Computed values

Calculations on Cl on O's site in a stack of amorphous Al2O3 between Mo(110) electrodes (1.8 Å from the electrode's outer plane at interface 1, at a site bonded to 1 Al + 3 Mo, 8.9×10¹³ per cm²) with HSE06 hybrid DFT (remark: one site in one model; includes another atom's leaving its site; includes a wider rearrangement of the stack; only its sign was checked against measurements) yield an electron barrier shift (positive for an increase in effective work function) of -0.65 eV.